First-principles data

| Compound | Space group | Case | Functional | Remark | Phonon frequency at 50% cumulative lattice thermal conductivity [THz] | Phonon mean free path (MFP) at which cumulative κ reaches 50% of the total [nm] |
|---|---|---|---|---|---|---|
| ZnInGaO4 | R3m | Ir on Zn's site, ordered model, charge +3, no free-carrier scattering, 1e20 defects/cm³, 300 K, relaxation-time approximation | r2SCAN + T-matrix and Boltzmann transport | this method missed its lab check on dopants that give free carriers; the defect's scattering is probably a little low; the real, disordered material conducts heat much less well | 1.3 | 280 |
| monoclinic zirconium dioxide | - | As_O, O_3c site, defect charge +5, As relaxed to an interstitial-like position next to the vacated site, n_def = 1×10²⁰ cm⁻³, T = 300 K, single-mode RTA without scattering by free carriers | r2SCAN + T-matrix and Boltzmann transport | this method missed its lab check on dopants that give free carriers; the defect's scattering is probably a little low; the host's anharmonic force constants fit less well than usual | 2.8 | 14 |
| corundum (aluminum oxide) | - | Pt_Al, RTA at 300 K, 1×10²⁰ cm⁻³ defects in the -3 charge state, Pt displaced from the lattice site on relaxation, without phonon–carrier scattering | HSE06 (partly with r2SCAN force constants) + T-matrix and Boltzmann transport | the same calculation in r2SCAN missed its lab check on dopants that give free carriers; the defect's scattering is probably a little low; may not be converged in the phonon mesh | 5.2 | 21 |